| Crystal | Space group | Method | Remark | Frequency of the lowest Γ-point optical mode (negative values denote imaginary frequencies) [cm-1] |
|---|---|---|---|---|
| ZrWSe<sub>2</sub>S<sub>2</sub> | P3m1 | GFN1-xTB (tight binding) | doubtful: it relaxed to a cell whose proportions differ from the given one's by over 8% | 21.39 |